Computed values

Compound & Space group & Theory & Result \\
\hline
Ca$_{3}$Pd$_{4}$Bi$_{8}$ & Pbam & r2SCAN+rVV10 & elastic constant (C44) 30.3 GPa; elastic constant (C55) 24.9 GPa; elastic constant (C66) 17.0 GPa \\
MnAl$_{2}$Te$_{4}$ & I$\bar{4}$ & r2SCAN+rVV10 & elastic constant (C16) 0.9 GPa \\
CoCr2Se4 & C2/m & r2SCAN meta-GGA & elastic constant (C46) 2.5 GPa \\
Gd$_{4}$Ni$_{13}$C$_{4}$ & Cmmm & r2SCAN meta-GGA & elastic constant (C44) 55.0 GPa; elastic constant (C55) 53.1 GPa; elastic constant (C66) 77.2 GPa \\
CaMg$_{2}$Au & Cmcm & r2SCAN meta-GGA & elastic constant (C11) 67.2 GPa; elastic constant (C12) 36.9 GPa; elastic constant (C13) 41.6 GPa; elastic constant (C22) 67.8 GPa; elastic constant (C23) 26.0 GPa; elastic constant (C33) 77.3 GPa \\
ScW$_{3}$B$_{4}$ & Pmm2 & r2SCAN meta-GGA & elastic constant (C11) 574 GPa; elastic constant (C12) 181 GPa; elastic constant (C13) 146 GPa; elastic constant (C22) 520 GPa; elastic constant (C23) 160 GPa; elastic constant (C33) 439 GPa \\
Sr$_{2}$MnPd$_{3}$Sb$_{4}$ & P$\bar{4}$m2 & r2SCAN meta-GGA & elastic constant (C11) 106 GPa; elastic constant (C12) 50.5 GPa; elastic constant (C13) 64.1 GPa; elastic constant (C33) 110 GPa; elastic constant (C66) 24.3 GPa \\
Mg$_{4}$FeO$_{5}$ & P$\bar{1}$ & r2SCAN+U & elastic constant (C44) 117 GPa; elastic constant (C55) 118 GPa; elastic constant (C66) 104 GPa; elastic constant (C14) -9.6 GPa; elastic constant (C15) -5.0 GPa; elastic constant (C16) -12.0 GPa \\